Task: estimate the optB88-vdW result for fluorite-type MgF2.
Answer: ΔE relative to the rutile structure 119.2 meV/atom